Calculated properties

## tetragonal Ba$_2$RhZn$_3$Sn$_4$ (P$\bar{4}$m2)
r²SCAN results
average partial charge on barium by Bader partitioning: 1.25 e
average partial charge on rhodium by Bader partitioning: -0.84 e
average partial charge on zinc by Bader partitioning: -0.13 e
average partial charge on tin by Bader partitioning: -0.32 e

## monoclinic Y$_2$CrMnSi$_2$C (Cm)
r²SCAN results
average partial charge on yttrium by Bader partitioning: 1.71 e
average partial charge on chromium by Bader partitioning: 0.58 e
average partial charge on manganese by Bader partitioning: 0.31 e
average partial charge on silicon by Bader partitioning: -1.24 e
average partial charge on carbon by Bader partitioning: -1.84 e